DFT results

Q: What does r2SCAN meta-GGA give for WVPbO6 (space group P4mm)?
A: The maximum local magnetic moment is 0.59 Bohr magnetons, the saturation magnetic polarisation Js is 0.00 T, the magnitude of the spin polarisation P at the Fermi energy is 0.0 % and the magnetic energy difference ΔE = E_other − EFM (lowest-energy other order) is -6 meV per magnetic atom.

Q: What does r2SCAN+rVV10 give for AlPd2NaO6 (space group C2/m)?
A: The cell volume per atom is 12 Å3/atom.